With DFT (PBEsol), we obtain for the (1 1 0) surface plane of Al1 Nb2 Ru3 in P4/mmm, no. 123 (4.4 Å thin film) a surface energy of 2.32 J/m2. With HSE06 hybrid DFT, we obtain for GaAl2P3 in Cc an elastic Debye temperature of 515.0 K. Calculations on the neutral V_Mg defect in Cd1 Mg1 Te4 Zn2 in I-4, no. 82 (40-atom simulation cell, with respect to the elemental phases) with r2SCAN+rVV10 (remark: doubtful) yield a defect formation energy of 3.75 eV. With DFT (PBEsol), we obtain for the (100) surface of MnAuZn2 in I-4m2 (6.0 Å film) a work function of 4.41 eV. With optB86b-vdW, we obtain for O9 Y1 Zr4 in P1, no. 1 (remark: doubtful: the average over energy may be far from the value at the Fermi level itself, and can even change the other way) a density of states within about 0.4 eV of the Fermi level of 0.304 states/eV per atom. Calculations on the (11-20) surface plane of C4 Mo1 Ta2 W1 in P3m1, no. 156 (4.4 Å thin film) with SG4 (remark: doubtful: it includes the strain energy of another functional's geometry) yield a surface energy of 3.50 J/m2. Calculations on a slab model of the (110) surface of O4 Ti1 V1 (~14 Å thick ({112} of the parent tetragonal lattice), outermost O replaced by S) with r2SCAN meta-GGA yield a largest spin moment on one atom of 1.246 μB. With MACE-MPA-0 (machine-learned potential), we obtain for the (1 1 0) surface plane of C1 Hf2 N2 Nb1 in I4mm, no. 107 (9.0 Å thin film) a surface energy of 1.52 J/m2. Calculations on the neutral V_Al defect (site 3 of 7) in Al7 As3 P3 Sb1 in Imm2, no. 44 (cell size N_atoms = 28) with mTASK yield a calculated widest gap near the Fermi level of 1.458 eV and a calculated gap between filled and empty levels of 0.000 eV. With MVS, we obtain for the (110) surface of VRuCoGa in P4mm (6.3 Å film) (remark: doubtful) a work function of 4.84 eV. With v2-sregTM, we obtain for the (11-20) surface plane of Mg1 Pd4 Sc1 Sn2 in R-3m, no. 166 (11.4 Å thin film) a density of states within about 0.2 eV of the Fermi level of 0.473 states/eV per atom. With DFT-LDA, we obtain for ZrSi3S8 in P-3m1 a volume of 18.2 Å³/atom. Calculations on F6 Mg2 Pb1 in P-31m, no. 162 with DFT (PBEsol) yield a static permittivity of 8.9. Calculations on the neutral Ir_Ga defect (site 1 of 2) in Ga2 Ir4 Mg1 Sc1 in P4/mmm, no. 123 (32-atom simulation cell, with respect to the elemental phases) with DFT-LDA (remark: doubtful: it includes the strain energy of another functional's geometry) yield a defect formation energy of 3.00 eV. Calculations on the Na_Zr defect in Si2 Zr1 in C2/c, no. 15 (1 out of 10) with HSE06 hybrid DFT yield a density of states within about 0.4 eV of the Fermi level of 0.173 states/eV per atom. Calculations on Hf1 O1 Zr1 in P2/m, no. 10 with optB88-vdW yield a density of states within about 0.4 eV of the Fermi level of 0.454 states/eV per atom. With PET-OMat-S (machine-learned potential), we obtain for the (1 1 1) surface plane of vacancy-ordered double perovskite Cs2TeCl6 in Fm-3m, no. 225 (18.1 Å thin film) a surface energy of 0.04 J/m2. Calculations on the (101) surface of Ti4VGe3 in I4/mcm (11.1 Å film) with HSE06 hybrid DFT (remark: doubtful: it includes the strain energy of another functional's geometry) yield a surface energy of 2.06 J/m2. With DFT (PBEsol), we obtain for Mg3BN3 in P4/mmm a calculated band gap of 0.18 eV. Calculations on the (1 0 0) surface plane of As1 La1 N1 Ru1 in P4/nmm, no. 129 (6.1 Å thin film) with DFT (PBEsol) yield a calculated band gap of 0.00 eV. With HSE06 hybrid DFT, we obtain for the Pb_Si defect in alpha-cristobalite SiO2 in P41212, no. 92 (1 out of 8) a substitution energy of 7.84 eV. With HSEsol, we obtain for F1 Na1 Ni1 O4 S1 in C2/c, no. 15 (remark: not the ground state) a calculated widest gap near the Fermi level of 5.206 eV, a calculated gap between filled and empty levels of 5.206 eV and a largest spin moment on one atom of 1.771 μB. With r2SCAN meta-GGA, we obtain for the (1 0 0) surface plane of H2 Pd1 Zr2 in I4/mmm, no. 139 (9.5 Å thin film) a density of states within about 0.2 eV of the Fermi level of 0.678 states/eV per atom. Calculations on the neutral V_Cd defect in Cd1 Hg1 S4 Zn2 in P-42m, no. 111 (32-atom simulation cell, with respect to the elemental phases) with r2SCAN meta-GGA yield a defect formation energy of 3.99 eV. Calculations on the (10-10) surface of MgCuP in P63mc (6.8 Å film) with sX-LDA yield an ionization energy of 4.75 eV. Calculations on the (1 0 1) surface plane of V8 W1 in I4/mmm, no. 139 (11.3 Å thin film) with r2SCAN meta-GGA yield a mean distance to the nearest neighbour of 2.485 Å, a distance between the film's outermost nuclei of 10.01 Å and a shortest distance between two atoms of 2.379 Å. Calculations on the Zn_Au defect (next to 7 In and 1 Sb) in Au3 In4 Sb2 in P3m1, no. 156 (1 out of 12) with BEEF-vdW (remark: doubtful: it includes the strain energy of another functional's geometry) yield a substitution energy of 0.63 eV. With HSEsol, we obtain for the (1 0 0) surface plane of Au1 P4 Sn5 in I4/mmm, no. 139 (5.9 Å thin film) (remark: doubtful) a density of states within about 0.2 eV of the Fermi level of 0.316 states/eV per atom. Calculations on the (100) surface of AgCo2NiF8 in Cmmm (9.9 Å film) with r2SCAN meta-GGA (remark: not the ground state) yield a net moment of 0.75 μB/atom. With sX-LDA, we obtain for Cr1 Cu1 O3 S1 Sr2 in P4/nmm, no. 129 a net moment of 0.38 μB/atom. Calculations on In1 N1 Ti2 in P63/mmc, no. 194 with DFT (PBEsol) yield a density of states within about 0.2 eV of the Fermi level of 0.557 states/eV per atom. Calculations on a two-dimensional crystal of LiCN4H2O in P-1, no. 2 (1-layer) with HSE06+D3 yield an electron affinity of 0.86 eV.